First-principles data

Crystal & Space group & Case & Method & Result \\
\hline
HfCu$_{2}$Ba$_{2}$S$_{5}$ & C2/m & - & r2SCAN & calculated largest energy gap near the Fermi level 0.413 eV; calculated energy separation between the highest filled and lowest empty states 0.413 eV \\
VPd2 & Immm & (100) surface, 9.4 Å film & HISS & work function Φ 4.23 eV \\